First-principles data

According to DFT (PBEsol), MgSc3 in Imm2 has a formation enthalpy of 0.02 eV atom⁻¹.
According to PET-MAD-S 1.6+D3(BJ) (machine-learned potential), MgCdHgTe3 in C222 has a formation enthalpy of -0.60 eV atom⁻¹.